First-principles data

Si2N2O [Cmc2_1], tin substituting for silicon, charge -1, spin 1/2, about C1 symmetry, nucleus: Sn with 1 O at 2.02 Å and 3 N at 2.05 to 2.11 Å, part of the defect and with the most spin by DD-PBE0 on HSE06 geometries (remark: this charge is never the stable one; the isotropic part lacks core polarization) -> isotropic ¹¹⁹Sn hyperfine coupling a -13057 MHz, axial ¹¹⁹Sn hyperfine coupling b (A∥ = a + 2b) -194 MHz
AlH(CH3)2* + TaI5* → AlH(CH3)2I* + TaI4* on Al3Ta(110) (Al termination) by harmonic transition-state theory on r2SCAN+rVV10//rev-vdW-DF2 (remark: the same calculation in rev-vdW-DF2 missed its lab check on barriers; only an estimate, as no saddle converged) -> log10 of the forward rate constant in s⁻¹ (200 °C, per site at unit coverages) 4.6, log10 of the forward rate constant in s⁻¹ (300 °C, per site at unit coverages) 6.0, log10 of the forward rate constant in s⁻¹ (400 °C, per site at unit coverages) 6.9, log10 of the backward rate constant in s⁻¹ (300 °C, per site at unit coverages) -1.5
diamond-cubic Ge [Fd-3m], interstitial Mn, in the lowest form on its migration path by PBEsol (remark: the same calculation in r2SCAN missed its lab check) -> isotropic principal value of the elastic dipole (positive if it expands the crystal) (charge +2, Fermi level at the valence band top) 5.7 eV
Ru(acac)2(CO)2 adsorbed on Ru(0001) precovered with 3.8 NH per nm², 1.59 nm² cell, acac: acetylacetonate by RPBE//rev-vdW-DF2 (remark: the same calculation in rev-vdW-DF2 missed its lab check on clean surfaces) -> adsorption energy (negative if bound) 1.19 eV, change in adsorption energy from the clean surface (positive if weaker) 0.67 eV
SiC [P6_3mc], B_C at a 30° C-core Shockley partial on the (0001) basal plane, 4H polytype, Burgers vector 1/3⟨1-100⟩, line along ⟨11-20⟩, glide plane (0001), core structure: glide set, with its core atoms paired along the line, one defect per 12.3 Å of line by HSE06 on r2SCAN geometries (remark: not checked against measurements) -> most stable charge state (at the core, Fermi level at mid-gap) -1 e, most stable charge state (in the bulk, Fermi level at mid-gap) -1 e, transition level above the bulk valence band (+1/0, at the core) 0.83 eV, transition level above the bulk valence band (0/-1, at the core) 1.23 eV, transition level above the bulk valence band (+1/0, in the bulk) 0.01 eV, transition level above the bulk valence band (0/-1, in the bulk) 0.59 eV
SiH3Cl adsorbed on Ir(111) by r2SCAN+rVV10//rev-vdW-DF2 (remark: the same calculation in rev-vdW-DF2 missed its lab check; some starts fell apart, so it may be short-lived) -> adsorption energy (negative if bound) -0.58 eV, formation energy (against SiH4(g), HCl(g) and H2(g)) -1.37 eV
MnP-type NiSi [Pnma], tungsten–vacancy complex (W_Ni–V_Ni), in the lowest-energy configuration along its migration path by PBEsol (remark: a rival form or path lies close; not checked against measurements) -> lowest principal value of the elastic dipole (positive if it expands the crystal) 1.0 eV, middle principal value of the elastic dipole (positive if it expands the crystal) 4.2 eV, highest principal value of the elastic dipole (positive if it expands the crystal) 7.4 eV
amorphous indium zinc oxide with an atomic In:Zn ratio of 1:3, O atom (neighbours Zn at 1.95 Å (which has 4 O), Zn at 2.00 Å (4 O), Zn at 2.02 Å (4 O), Zn at 2.12 Å (3 O); 3.7 Å from the defect) at an O vacancy (charge 0; the missing O was bonded to 2 In and 2 Zn; nearest metals In at 1.4 Å, Zn at 2.1 Å, In at 2.7 Å, Zn at 3.2 Å and Zn at 3.3 Å) by r2SCAN with half a core hole (remark: such values missed their lab check; a learned potential made the glass; includes a lasting rearrangement of the glass) -> shift of the onset of the O K-edge absorption (relative to the same atom without the defect) -0.15 eV, shift of the centroid of the O K-edge absorption (relative to the same atom without the defect) -0.18 eV
amorphous multicomponent oxide with In, Ga and Zn cations in a mole ratio of 1:1:2, O atom (neighbours Ga at 1.84 Å (which has 4 O), Ga at 1.89 Å (5 O), Zn at 1.92 Å (5 O)), pristine structure from quench run 2, 1 eV line broadening, absolute energy scale set by the measured peak of ZnO by LAK with a full core hole on r2SCAN geometries (remark: such values missed their lab check; a learned potential made the glass) -> onset of the O K-edge absorption (where the cross-section reaches 0.25 Mb) 532.65 eV, centroid of the O K-edge absorption (over 528 to 548 eV) 538.94 eV, peak energy of the O K-edge absorption (1st of 3 peaks) 534.7 eV, peak energy of the O K-edge absorption (2nd of 3 peaks) 538.7 eV, peak energy of the O K-edge absorption (3rd of 3 peaks) 544.0 eV
surface step Al(Me-amd)Cl2* → AlCl2* + Me-amd* on the Al/Sc-terminated Al3Sc(111) surface, Me-amd: N,N'-dimethylacetamidinate by harmonic transition-state theory on rev-vdW-DF2 (remark: this method missed its lab check on barriers) -> log10 of the backward rate constant in s⁻¹ (300 °C, per site at unit coverages) 8.9, log10 of the reaction probability per collision from the gas (300 °C) 0.0
Ge-O bond breaking by HF2⁻(aq) in GeO2 modeled as a GeCl(OH)2-OGeH3 cluster, 1 M etchant, 3 more waters treated explicitly, associative channel by LC-ωPBE-D3(BJ)/SMD//B3LYP-D4 (remark: this method missed its lab check) -> Gibbs energy of the product complex relative to the separated reactants (25 °C) 1.7 kJ/mol
amorphous indium gallium oxide with an atomic In:Ga ratio of 3:1, In atom (bonded to 6 O at 2.07 to 2.59 Å), pristine, quenched model 1 by r2SCAN with semicore states (remark: such values missed their lab check, which had only other elements; a learned potential made the glass) -> quadrupole coupling C_Q of ¹¹⁵In 319 MHz
gaseous ZrMeCl3, name: trichloro(methyl)zirconium by ωB97X-D3(BJ) -> zero-point energy 1.040 eV, lowest harmonic wavenumber 94 cm-1, highest harmonic wavenumber 3126 cm-1
h-BN-like AlN with 8.33% La substitution on the cation sublattice, layers constrained to be planar, Al44La4N48 SQS supercell, one configuration, coherent with wurtzite (0001) at -3% biaxial strain by HSE06 on r2SCAN+rVV10 geometries (remark: not checked against measurements) -> highest filled level relative to the wurtzite film's (aligned at the anions) 0.40 eV, lowest empty level relative to the wurtzite film's (aligned at the anions) -0.70 eV
Si-O bond breaking by HF2⁻(aq) in SiO2 modeled as a Si(OH)3-OSiH3 cluster, 1 M etchant, 2 more waters treated explicitly, associative channel by ωB97M-V/SMD//B3LYP-D4 (remark: this method missed its lab check) -> Gibbs energy of the product complex relative to the separated reactants (25 °C) 5.3 kJ/mol
gaseous AlCl2(AsH3), name: (arsine)dichloroaluminium by ωB97M-V without VV10//ωB97X-D3(BJ) -> dipole moment 4.65 D
Rh(CH2CHCH2)3(g) + Al(CH3)3(g) → RhAl(s) + 2 CH3CHCH2(g) + 3 C2H4(g) by optB88-vdW//rev-vdW-DF2 (remark: this method missed its lab check, putting depositions too far uphill) -> electronic reaction energy -1.79 eV, reaction free energy with each gas at 1 bar (200 °C) -3.93 eV, reaction free energy with each gas at 1 bar (300 °C) -4.36 eV, reaction free energy with each gas at 1 bar (400 °C) -4.77 eV
additional bismuth atom in the amorphous Pd78Cu6Si16 matrix, inserted into the largest voids, then relaxed, average over sites by RPBE on r2SCAN geometries (remark: not checked against measurements; a learned potential made the glass) -> solution energy (against bulk Bi) 0.00 eV, solution energy at the easiest hop's saddle (against bulk Bi) 0.85 eV
W–O bond cleavage in WO2(OH)-OWO2OH (a cluster model of WO3) by H3PO4 in aqueous solution, extra explicit waters: 3, etchant: 1 M, path: new group binds to the metal first by ωB97M-V/C-PCM//B3LYP-D4 (remark: this method missed its lab check; the change with temperature is unreliable; rough, as its top isn't a saddle; the metal has fewer neighbors than in many solids, so may react far more easily than its film; the metal may hold too few waters; ωB97M-V's barriers on metals are below measured ones; forms with a further bridge, which can be much lower, were left out) -> log10 of the Eyring rate per bond in s⁻¹ (80 °C, 1 mol/L of etchant) 2.3, log10 of the Eyring rate per bond in s⁻¹ (160 °C, 1 mol/L of etchant) 4.2
Ru-site Mo in amorphous Ru50Ta50, average over sites by RPBE on r2SCAN geometries (remark: the same calculation in r2SCAN missed its lab check; a learned potential made the glass; only 2 sites gave a value; sites were chosen for an easy hop of the host's atom) -> activation energy of the vacancy hop relative to Ru's own (barrier difference less binding) -0.11 eV
amorphous Si3N4 film surface with NH2 and NH site densities of 4.3 and 4.3 nm⁻², respectively, reaction N-H* + Ru(dmpd)2 → N-Ru(dmpd)* + Hdmpd (Ru(dmpd)2 = bis(2,4-dimethylpentadienyl)ruthenium), lateral cell area 1.16 nm², under 10 Pa of gas by transition-state theory on ωB97M-V//r2SCAN+rVV10 (remark: r2SCAN+rVV10 missed its lab check on sticking probabilities; its edge-sharing tetrahedra may be unusually reactive; one patch of a glass that a learned potential made; the slab has a lower form) -> log10 of the net rate per site in s⁻¹, ignoring competing reactions (150 °C) -9.1, log10 of the net rate per site in s⁻¹, ignoring competing reactions (250 °C) -7.5, log10 of the net rate per site in s⁻¹, ignoring competing reactions (350 °C) -6.7, log10 of the net rate per site in s⁻¹, ignoring competing reactions (450 °C) -6.0
pristine rhodium (111) substrate, Cl atom (bonded to 3 Rh of the surface; one of 4 alike) of reacted GeCl4 (split into Ge (on Rh) and 4 × Cl (on Rh)), areal coverage of 1.01 per square nanometer by RPBE ΔSCF on r2SCAN+rVV10 geometries (remark: its lab check passed, but had no case like this; other products may be lower) -> core-level Cl 2p3/2 binding energy (from the Fermi level, calibrated to one measured line) 198.67 eV
Ga-O bond breaking by H2PO4⁻(aq) in Ga2O3 modeled as a Ga(OH)2(H2O)-OGa(OH)2(H2O) cluster, microsolvated by 3 additional H2O, etchant at 1 M, associative route (new group binds the metal first), not the lowest identified by r2SCAN-D4/SMD//B3LYP-D4 (remark: this method missed its lab check; the metal has fewer neighbors than in many solids, so may react far more easily than its film; the metal may hold too few waters; ωB97M-V's barriers on metals are below measured ones; forms with a further bridge, which can be much lower, were left out) -> Gibbs energy barrier at 25 °C (largest rise from the reactants or any minimum reached first) 26.7 kJ/mol
gas-phase DEA reaction ReO2Cl2 + e⁻ → ReO2Cl + Cl⁻ by r2SCAN-D4//ωB97X-D3(BJ) (remark: not checked against measurements) -> thermochemical threshold energy at 0 K -0.09 eV